Simulation summary

10^19.2 cm⁻³ Ga-doped germanium grown at a temperature of 600 °C by VASP (PBEsol with hybrid band edges) → log10 hole carrier concentration (cm-3) 19.20, solid solubility as log10(atoms/cm³) 20.39, supersaturation in energy terms -0.541 eV
InAs doped to 10^16.1 cm⁻³ with zinc, grown at 750 °C in 10^−1 bar of hydrogen with the anion chemical potential a fraction 0.75 of the way from the anion-poor to the anion-rich limit, and subsequently annealed at 400 °C by VASP (PBEsol) → log10 hole carrier concentration (cm-3) 18.21, acceptor binding energy 0.0153 eV, solid solubility as log10(atoms/cm³) 20.70, supersaturation in energy terms -1.32 eV
GaAs, doped with 10^16.62 cm⁻³ Mg, grown at 600 °C with anion share 0.25 by VASP (PBEsol with hybrid band edges) → log10 hole carrier concentration (cm-3) 16.61, acceptor binding energy 0.0203 eV, supersaturation in energy terms -0.390 eV
WS2 with Ta impurities at 10^20.5 cm⁻³, grown at 900 °C under conditions corresponding to 0.6 on a scale from anion-poor (0) to anion-rich (1) by our DFT code (r²SCAN) → log10 hole carrier concentration (cm-3) 20.50, solid solubility as log10(atoms/cm³) 20.69, supersaturation in energy terms -0.124 eV